Calculations on a two-dimensional structure of SnTiS4 (on the lattice of ZrSnS4) with HSE06 hybrid DFT yield an EA of 6.15 eV. Calculations on ordered Mg0.5Zn0.5Te in #26 with GGA-PBE yield an average volume per atom of 32.0 Å³/atom. With r2SCAN+rVV10, we obtain for TaWMo2Se8 in Cm (+2.25% uniaxial strain along [010], other dimensions held) a strain energy of 5.550 meV atom⁻¹ and a uniaxial stress (tension positive) of 3.778 GPa. With r2SCAN meta-GGA, we obtain for AlPt4Ti in #216 a density ρ of 14.34 g/cm3, an average nearest-neighbour interatomic distance of 2.745 angstrom, a lattice parameter a of 7.343 angstrom and a Pt-site bond length averaged over the 6 nearest neighbours of 2.596 angstrom. With MEAM (force field), we obtain for Al4Ni3 in #12 (-2% uniaxial strain along [010]) (remark: doubtful: it relaxed to a cell whose proportions differ from the given one's by over 8%) a strain energy of 1.998 meV atom⁻¹ and a uniaxial stress (tension positive) of -2.202 GPa. With GGA-PBEsol, we obtain for Ti2CN in #123 (at 2 GPa) a lattice parameter a of 2.996 angstrom, a c lattice constant of 4.241 angstrom, a density ρ of 5.312 g/cm3, an average nearest-neighbour interatomic distance of 2.118 angstrom, a shortest center-to-vertex distance in the N coordination polyhedron of 2.118 angstrom and a largest N–ligand distance in the first coordination shell of 2.121 angstrom. With DFT-LDA, we obtain for B5P3As2 in #160 (+2% biaxial strain in the (0001) plane) a calculated band gap of 1.04 eV. With HSE06 hybrid DFT, we obtain for Al2Sc2YN5 in #166 a calculated band gap of 1.46 eV.